Calculated properties

| crystal | space group | case | method | remark | result |
|---|---|---|---|---|---|
| polar orthorhombic (Pca2_1) HfO2, Al on 3.12% of cation sites, Y on 3.12% of cation sites, compensating O vacancies on 1.56% of O sites | - | zero pressure, one Hf30AlYO63 SQS | HSE06 on r2SCAN+rVV10 geometries | not checked against measurements | calculated band gap (counting any defect levels) 5.4 eV |
| a-InGaZnO (In:Ga:Zn = 3:2:1) | - | O atom (neighbours Ga at 1.83 Å (which has 4 O), Zn at 2.00 Å (5 O), In at 2.38 Å (6 O), In at 2.38 Å (5 O); 2.33 Å from the defect) at an O vacancy (charge +2; the missing O was bonded to 1 In, 1 Ga and 2 Zn; nearest metals Ga at 2.3 Å, Zn at 2.3 Å, Zn at 2.5 Å, In at 2.6 Å and Zn at 3.1 Å) | r2SCAN ΔSCF | not checked against measurements; a learned potential made the glass; without the cell's charged background, about 0.2 eV higher per unit of positive charge | core-level O 1s binding-energy shift (relative to its element's mean in the defect-free film) 0.44 eV |
| bare (0001)-oriented Ru | - | band of the up-and-down vibration of H bonded to three Ru (mixed with the in-plane vibration of H bonded to three Ru; one mode per cell) at the reacting site before the step SiH3* → SiH2* + H* (earlier: SiH4 dissociates at its bond to H), 1.0 nm² supercell | PBEsol | such values missed their lab check in r2SCAN+rVV10; other bonds also changed, which the equation doesn't show | harmonic wavenumber 1287 cm-1 |
| reactant complex of the gas-phase abstraction Ru(C2H5)Cp(CO)2 + F → Ru(CH3CH)Cp(CO)2 + HF | - | total electron spin 1/2 | ωB97X-D3(BJ) | - | entropy at 298 K and 1 bar relative to the separated reactants -113.3 J/(mol K); Ru-F distance (additional bond between the two reactants) 2.06 Å; Ru-F Mayer bond order (additional bond between the two reactants) 0.60; total Hirshfeld charge on the first reactant's atoms 0.39 e; net spin population on the first reactant's atoms 0.93 |
| InAl3As4 | P-43m | Ba on Al's site, an ordered alloy | r2SCAN with HSE06 band edges + a polaron self-interaction correction | may be too deep; this method missed its lab check | transition level above valence band (0/-1) 0.94 eV; transition level below conduction band (0/-1) 1.21 eV |
| a-InGaZnO4 at a low density of 5.53 g/cm³ | - | O atom (neighbours Ga at 1.89 Å (which has 4 O), Zn at 1.93 Å (4 O), Zn at 1.96 Å (4 O); 2.8 Å from the defect) at an O vacancy holding one H (charge -1; as H on metal; the missing O was bonded to 1 Ga and 2 Zn; nearest metals Zn at 1.2 Å, Zn at 1.8 Å, Ga at 1.9 Å, Zn at 3.3 Å and Ga at 3.8 Å) | r2SCAN | not checked against measurements; a learned potential made the glass; it may ionize in a larger cell; metals trap two of the electrons, and in HSE06 such forms are almost never as stable as charge +1; without the cell's charged background, about 0.2 eV higher per unit of positive charge; with the core hole its sign may differ | initial-state O 1s binding-energy shift (relative to its element's mean in the defect-free film) -0.21 eV; initial-state O 1s binding-energy shift (relative to the same atom without the defect) -0.70 eV |
| chlorinated monoclinic HfO2(-111) surface at a Cl coverage of 9.2 nm⁻² | - | reaction Hf(CF3COO)2* + Cl* + CF3COOH(g) → Hf(CF3COO)3* + HCl(g) at a top Hf atom (originally bonded to 4 O and 3 Cl), surface unit cell of 1.31 nm² | rev-vdW-DF2//r2SCAN+rVV10 | not checked against measurements; includes the strain of a crowded layer; may include a rearrangement of the surface | reaction energy of the ligand's uptake -0.19 eV |
| interstitial H atom in the vicinity of the a-La2O3/a-HfO2 interface | - | host a-HfO2, depth from interface 1: 5.2 Å, bonded neighbors: 1 O at q = +1, 3 Hf at q = -1 | TASK | one site in one model; the H stays a proton, with its electrons on the stack's own atoms; the same calculation in HSE06 missed its lab check | effective correlation energy U (charge 0) -4.25 eV |
| reaction SiI* + H* → HI* + Si* on Si/Ti-terminated Ti5Si3(0001) | - | - | rev-vdW-DF2 | not checked against measurements; the program warned about an electronic state | reaction energy (each species adsorbed separately) 2.05 eV |
| adsorbate-free Al (111) facet | - | surface Al atom (bonded to 6 Al, and to N of the adsorbate; 0.9 Å above the adsorbate-free surface's top heavy atom) beside intact adsorbed HfCp(NMe2)3, at a coverage of 0.91/nm² | r2SCAN on r2SCAN+rVV10 geometries | - | Bader charge of Al (ground state) 0.62 e; Bader charge of Al (with the core hole, counting its charge) -0.38 e |
| diamond-cubic Ge | Fd-3m | Cu on Ge's site, at the measured lattice, charge -1, spin 1, about C3v symmetry | DD-PBE0 on HSE06 geometries | the ground state is unsure; probably depends on the cell's size; sensitive to the k-mesh | net spin on all the Cu atoms 0.25 electrons; net spin on all the Ge atoms 1.75 electrons |
| MgO | Fm-3m | C on O's site, net spin 3 μB at charge +1 and 2 μB at charge 0 | DD-r2SCAN | - | mass-weighted displacement ΔQ between the charge states (+1/0) 1.44 amu^½ Å; largest displacement of an atom between the charge states (+1/0) 0.09 Å |
| gaseous RuHCl2 | - | name: dichlorohydridoruthenium | binary-encounter-Bethe (BEB) theory on G0W0 levels//ωB97X-D3(BJ) | not checked against measurements | electron-impact ionization rate coefficient (Maxwellian electrons, kT = 2 eV) 2.9e-16 m³/s; electron-impact ionization rate coefficient (Maxwellian electrons, kT = 3 eV) 2.7e-15 m³/s; electron-impact ionization rate coefficient (Maxwellian electrons, kT = 5 eV) 1.8e-14 m³/s; electron-impact ionization rate coefficient (Maxwellian electrons, kT = 10 eV) 9.4e-14 m³/s |
| the gas-phase abstraction Co(Me-amd)2 + CH3 → Co(CH3NC(CH2)NCH3)(Me-amd) + CH4 | - | Me-amd: N,N'-dimethylacetamidinate | r2SCAN-D4//ωB97X-D3(BJ) | the same calculation in ωB97M-V missed its lab check on transition metals' reaction enthalpies; a ground state's spin is unsure | reaction enthalpy at 298 K -33.2 kJ/mol |
| β-Si3N4(0001) with a mixed termination of 6.0 NH and 6.0 F per nm² | - | etch step (*N)2SiF2 + HF(g) + NH3(g) → (*N)SiF3 + *NH + NH3(g) (HF breaking the Si-N back bond, with NH3 as the proton's relay; once the site has reacted with 1 HF; the site also has a dative bond to *NH2), 1.50 nm² supercell | r2SCAN+rVV10 | other bonds change too | length of the new Si-F bond in the product 1.58 Å; length of the new N-H bond in the product 1.02 Å |
| hydroxylated hexagonal La2O3(0001) surface at a coverage of 10.0 OH nm⁻² | - | C atom (in C2H3O2; bonded to 3 H and C) of reacted acetic acid (split into C2H3O2 (on La) and H (on O)), at a coverage of 0.83/nm² | r2SCAN on r2SCAN+rVV10 geometries | one of several forms of this termination; the surface is metastable, as it has a lower form; other products may be lower; a little less sure, as it converged slowly | Bader charge of C (with the core hole, counting its charge) -1.09 e; adsorbate's gain of Bader electrons with the core hole (which overstates the charge transfer) 0.10 |
| amorphous SiO2 with a surface F coverage of 4.1 nm⁻² | - | etch step (*O)2SiF2 + ClF3(g) → (*O)SiF3 + *OClF2 (ClF3 breaking the Si-O back bond), at the Si atom initially bonded to two F (1.56, 1.58 Å) and two O (1.60, 1.61 Å), 1.61 Å bond cleaved, 1.45 nm² surface cell | r2SCAN+rVV10 | one patch of a glass that a learned potential made; one site of one small amorphous model; the surface is metastable, as it has a lower form | zero-point correction to the activation barrier (from the adsorbed state) -0.01 eV; zero-point correction to the transition-state energy (relative to the separated reactants) 0.01 eV; zero-point correction to the adsorption energy before reaction 0.03 eV; zero-point correction to the reaction energy (from the separated reactants to the product) 0.02 eV |
| ZrC | Fm-3m | vacancy-mediated migration of gold, Zr-site substitutional–vacancy pair, vacancy also on the Zr site | r2SCAN | this method missed its lab check; an upper bound; a lower path may be missing | activation energy of diffusion at a fixed vacancy concentration 2.23 eV |
| cubic GaSb | - | (V_Sb–H_i) defect complex, charge 0, Cs symmetry, local vibrational mode: the highest of 3, mainly a stretch of Ga-H | HSE06 at r2SCAN's lattice | - | harmonic wavenumber (64-site cell, one k-point) 1818 cm-1 |
| HfZrO4 | P-1 | interstitial Pd, an ordered alloy | r2SCAN with HSE06 band edges | a lower state may be missing | highest stable charge 3 e |
| WSi2 | I4/mmm | point defect Nb_Si | RPBE on r2SCAN geometries | not checked against measurements; may not be converged with the cell's size | solution energy (against bulk Nb and bulk Si) 2.59 eV |
| reaction SiHCl3* → SiHCl2* + Cl* on Si-terminated PtSi(011) (axes b < a < c) precovered with 3.8 CH2CHCH2 per nm² | - | 1.58 nm² surface supercell | RPBE//rev-vdW-DF2 | the barrier may be too high, as the path starts above the reactants' lowest state; the layer rearranges into a higher form than its reference, and a lower one may exist; DFT didn't follow the whole path | reverse activation barrier from the separately adsorbed products 2.78 eV; energy of the transition state relative to the gas-phase reactant 2.53 eV |
| rearranged form of fluorinated α-Al2O3(1-102), with terminal F and bridging F, after replacing 2.5 O per nm² by 2 F each | - | reaction O(surface) + 2 HF(g) → 2 F(surface) + H2O(g), surface unit cell of 1.22 nm² | RPBE//r2SCAN+rVV10 | not checked against measurements; a rebuilt layer, which a real surface needn't reach | mean reaction energy (from zero up to this coverage) -1.30 eV; mean reaction energy (from 1.6 per nm² up to this coverage) -1.23 eV |
| wurtzite GaN | P63mc | Be on Ga's site next to a vacancy of Ga, net spin 1 μB at charge +1 and 0 μB at charge 0, in a metastable form at charge 0 | DD-r2SCAN + one-dimensional multiphonon theory with HSE06 coupling | the same atoms are lower as another defect; from an extrapolated curve; such values missed their lab check badly, and real capture can be far faster | direct multiphonon capture cross-section at 300 K (hole capture at charge 0) 2.7e-20 cm² |